Computed values

Compound & Space group & Case & Method & Electron affinity χ [eV] \\
\hline
triclinic C$_6$H$_4$CuN$_5$(011) & P-1 & terminated by a half layer of H over H, from the bulk band edges & r2SCAN+rVV10 & 2.2 \\
monoclinic AlNa$_3$S$_3$(100) & P2$_1$/c & terminated by S over Na, from the bulk band edges & HSE & 1.6 \\
Y3Si2O8Cl & Pnma & (110) surface, ending in 2 O (out of O3Cl) over OCl (out of O3Cl) and O, from the bulk band edges & HSE & 2.2 \\
hexagonal indium manganite(21-30) & P6$_3$cm & terminated by a half layer of O over 0.5 Mn (out of MnInO), a half layer of O, Mn$_{0.5}$InO$_2$ (out of MnInO$_3$) and MnInO$_3$, from the bulk band edges & r2SCAN+U & 4.4 \\
BaTeO3 & P21/m & (011) surface, ending in Te over O, from the bulk band edges & HSE & 2.0 \\
orthorhombic magnesium hydroxide fluoride(100) & Pnma & terminated by F over Mg, from the bulk band edges & HSE & 1.5 \\
berthierite (FeSb$_2$S$_4$) & - & (102) face, terminated by Sb over S, from the bulk band edges & r²SCAN & 4.2 \\
goethite (iron(III) oxide-hydroxide) & Pnma & (100) face, terminated by O over H, from the bulk band edges & r2SCAN+U & 4.5 \\
orthorhombic Cu$_3$PSe$_2$S$_2$(010) & Pmn2$_1$ & terminated by Cu$_2$S$_2$ over CuPSe, from the bulk band edges & HSE & 3.9 \\
monoclinic Ba$_2$TeSe$_5$(001) & Cm & terminated by Se over Ba, from the bulk band edges & HSE & 3.6 \\
triclinic AuCoF$_6$(111) & P-1 & terminated by F (out of CoAuF$_2$) over a half layer of F, a half layer of F, CoAuF (out of CoAuF$_2$) and 2 F, from the bulk band edges & r2SCAN+U+rVV10 & 7.8 \\
orthorhombic dibarium silicide(100) & Pnma & terminated by Ba over Ba, from the bulk band edges & HSE & 1.5 \\